Sr3Au9Ga2 (space group Immm) / r²SCAN / ε1 at 633 nm: -9.5 / ε2 at 633 nm: 15
CaCuGa2Al (space group #119) / r²SCAN / ε1 at 633 nm: 4.3 / ε2 at 633 nm: 20